compound  space group  theory  cell volume per atom [Å³ per atom]
trirutile MgBi₂O₆  -  PET-OMat-S (machine-learned potential)  13.4
Mo2NbVSe8  Pmm2  r2SCAN+D3(BJ)  20.8
Cs2RbGaF6  Fm-3m  r2SCAN  19.2
orthorhombic TaWS₄  Pmma  r2SCAN+D3(BJ)  18.7
Y4Au4Si3Ge  Cm  PBEsol  19.9
monoclinic CsRbAu₂SSe  Pm  r2SCAN  37.4
Pb5Se2Te3  R-3m  r2SCAN+rVV10  32.0
Nb4W5  I4/mmm  PET-OMat-S (machine-learned potential)  17.0